Calculated properties

At the HSE06 level, orthorhombic AlB₄N₅ (Imm2) (remark: doubtful: it includes the strain energy of another functional's geometry) shows a formation enthalpy of -1.18 eV/atom.
According to HSE06, rhombohedral lead magnesium tin sulfide (Pb₂MgSnS₄) (R3̄m) has a formation enthalpy of -0.72 eV/atom.